YCr2O6 in P-31m, Ti replacing Cr, 1/6 substitution by HSE06 hybrid DFT → density of states within about 0.4 eV of the Fermi energy 0.113 states/eV per atom, electron spin polarization in an energy window around E_F 100 %, total spin magnetic moment of the cell 7 μ_B, maximum local spin moment 1.582 μ_B
ordered Hf0.25Zr0.75S0.25Te1.75 in P3m1, Y replacing Hf, 1/4 substitution by rev-vdW-DF2 → density of states within about 0.4 eV of the Fermi energy 0.259 states/eV per atom
TiPt3Se8 in P-3m1 by optB88-vdW → density of states within about 0.4 eV of the Fermi energy 0.275 states/eV per atom
CoPt3 in Pm-3m, Fe substituting for Co, 1 in 8 by DFT (PBEsol) → density of states within about 0.4 eV of the Fermi energy 1.287 states/eV per atom, electron spin polarization in an energy window around E_F -43.63 %, total spin magnetic moment of the cell 22.99 μ_B, maximum local spin moment 3.135 μ_B
TiS in P-6m2, I replacing S, 1/27 substitution by HSE06 hybrid DFT → density of states within about 0.4 eV of the Fermi energy 0.168 states/eV per atom
Ag3Pd3Sn2 in Pmm2 by r2SCAN meta-GGA → density of states within about 0.4 eV of the Fermi energy 0.378 states/eV per atom
PtCoO2 in R-3m, Ca substituting for Pt, 25% Ca by r2SCAN meta-GGA → density of states within about 0.4 eV of the Fermi energy 0.094 states/eV per atom
Ti2FeIr in Fm-3m, neutral O in an interstitial position, 32-atom simulation cell by BEEF-vdW → density of states within about 0.4 eV of the Fermi energy 0.678 states/eV per atom, electron spin polarization in an energy window around E_F 33.88 %, total spin magnetic moment of the cell 6.619 μ_B, maximum local spin moment 1.434 μ_B